Calculated properties

gaseous Mo(CO)3(PH3)⁺, doublet, cation of: tricarbonyl(phosphine)molybdenum
functional: ωB97X-D3(BJ)
largest C-Mo-P angle: 177 degrees